PBEsol run on Co2PtPd in Pmmm, orthorhombic, -0.75% equibiaxial strain in (001) finished: first-shell Pd bond distance (max.) = 2.654 Å, (001) out-of-plane strain = 0.518 %
PBEsol run on Pt3Pd3GeSi2 in Amm2, orthorhombic, +2.4% equibiaxial strain in (001) finished: first-shell Pd bond distance (max.) = 2.852 Å, (001) out-of-plane strain = -3.483 %